| Compound | Symmetry | System | Theory | Result |
|---|---|---|---|---|
| Y2CuGa | Fm-3m | - | DFT-LDA | average DOS within approximately ±0.2 eV of the Fermi level 0.855 states/eV per atom; average band velocity magnitude at E_F 2.206 10⁵ m/s; Hill-averaged shear modulus G_H 36.14 GPa; E_VRH 94.41 GPa; c11 117.1 GPa; c12 63.12 GPa |
| gamma-MoC | P-6m2 | +3% biaxial strain in the (10-10) plane, other dimensions held | GGA-PBEsol | average DOS within approximately ±0.2 eV of the Fermi level 0.229 states/eV per atom; average band velocity magnitude at E_F 5.200 10⁵ m/s; E_strained − E_unstrained 50.06 meV/atom; mean biaxial stress (tension positive) 24.59 GPa |